First-principles data

Calculations on Sc3AlSi2 (Immm) (+2.25% shear strain between [100] and [010]) with SevenNet-0 (machine-learned potential) yield a lowest Γ-point phonon frequency excluding acoustic modes (imaginary reported as negative) of 105.0 1/cm.
With r2SCAN, we obtain for Rb5K3S4 (Pm) a lowest Γ-point phonon frequency excluding acoustic modes (imaginary reported as negative) of 39.91 1/cm, a direction-averaged optical dielectric constant of 3.247 and a directionally averaged long-wavelength refractive index of 1.802.
With r2SCAN, we obtain for SrMgNBr (R-3m) a lowest Γ-point phonon frequency excluding acoustic modes (imaginary reported as negative) of 32.62 1/cm, a direction-averaged optical dielectric constant of 4.820, a directionally averaged long-wavelength refractive index of 2.196 and a birefringence (n_e − n_o) of -0.031.
With B1WC, we obtain for cubic CaSiO3 perovskite (Pm-3m) (+4.5% biaxial strain in the (110) plane, other dimensions held) a lowest Γ-point phonon frequency excluding acoustic modes (imaginary reported as negative) of 138.1 1/cm.
With PBEsol, we obtain for CaZn2Cu4 (I4/mmm) a lowest Γ-point phonon frequency excluding acoustic modes (imaginary reported as negative) of 97.76 1/cm, a basal-plane ρ_e-ph at room temperature of 10.47 μΩ cm, a 300 K lattice-scattering resistivity along c of 11.11 μΩ cm, an e-ph coupling constant of 0.310 and an electron MFP at room temperature of 11.60 nm.
Calculations on RhPdAs (P4/nmm) with HISS yield a lowest Γ-point phonon frequency excluding acoustic modes (imaginary reported as negative) of 58.96 1/cm.
With PBEsol, we obtain for Al3InSe4 (Pm-3m) (+1.6% uniaxial strain along [110]) a lowest Γ-point phonon frequency excluding acoustic modes (imaginary reported as negative) of 54.63 1/cm.
With LDA, we obtain for KMgBiBr6 (P312) a lowest Γ-point phonon frequency excluding acoustic modes (imaginary reported as negative) of 15.18 1/cm, a direction-averaged optical dielectric constant of 3.937, a directionally averaged long-wavelength refractive index of 1.984 and a birefringence (n_e − n_o) of -0.154.